Calculations on Sn₂GeSi (R3m, rhombohedral) with DFT-PBEsol yield a shear modulus (Hill average) of 33.76 GPa, a Young's modulus (Hill average) of 84.59 GPa, an elastic constant C11 of 106.9 GPa, an elastic constant C12 of 35.25 GPa, an elastic constant C13 of 29.17 GPa and an elastic constant C33 of 112.1 GPa.
Calculations on the potassium copper bismuth chloride KCu₂BiCl₆ (R-3, rhombohedral) with PET-OMAD-S (machine-learned potential) yield a shear modulus (Hill average) of 4.71 GPa, a Young's modulus (Hill average) of 12.94 GPa, an elastic constant C11 of 31.76 GPa, an elastic constant C12 of 19.65 GPa, an elastic constant C13 of 13.29 GPa and an elastic constant C33 of 15.20 GPa.
With MACE-MPA-0 (machine-learned potential), we obtain for intermetallic Sr₂AgMg (P4/mmm, tetragonal) a shear modulus (Hill average) of 13.87 GPa, a Young's modulus (Hill average) of 34.43 GPa, an elastic constant C11 of 38.34 GPa, an elastic constant C12 of 11.98 GPa, an elastic constant C13 of 16.49 GPa and an elastic constant C33 of 33.12 GPa.
With PET-OMat-S+D3(BJ) (machine-learned potential), we obtain for In2Al4Se3S3 (Cm) a shear modulus (Hill average) of 14.06 GPa, a Young's modulus (Hill average) of 35.15 GPa, a highest zone-centre vibration of the computed cell of 455.8 cm⁻¹, an energy of mixing from InAl2S3 and InAl2Se3 in the C2/m structure of -7.446 meV/atom and a Poisson's ratio (Hill average) of 0.250.
Calculations on MnAlSn (Pnma) with PET-OMat-S (machine-learned potential) yield a shear modulus (Hill average) of 54.80 GPa, a Young's modulus (Hill average) of 142.3 GPa, a Poisson's ratio (Hill average) of 0.299, a longitudinal speed of sound in a polycrystal of 5.213 km/s, a transverse speed of sound in a polycrystal of 2.792 km/s and an elastic Debye temperature of 370.0 K.
With DFT-PBEsol, we obtain for Ba₄As₂BrI (R-3m, rhombohedral) a shear modulus (Hill average) of 15.09 GPa, a Young's modulus (Hill average) of 38.23 GPa, an elastic constant C11 of 51.35 GPa, an elastic constant C12 of 16.52 GPa and an elastic constant C13 of 19.07 GPa.
Calculations on the silver nickel vanadium sulfide AgNi₂VS₄ (P-42m, tetragonal) with MACE-MPA-0 (machine-learned potential) yield a shear modulus (Hill average) of 11.74 GPa, a Young's modulus (Hill average) of 30.95 GPa, an elastic constant C11 of 66.83 GPa, an elastic constant C12 of 16.14 GPa, an elastic constant C13 of 14.73 GPa and an elastic constant C33 of 38.94 GPa.
With DFT-PBEsol, we obtain for CsTlTiF6 (P312) a shear modulus (Hill average) of 5.20 GPa, a Young's modulus (Hill average) of 14.11 GPa, an elastic constant C11 of 35.10 GPa, an elastic constant C12 of 27.59 GPa and an elastic constant C13 of 9.84 GPa.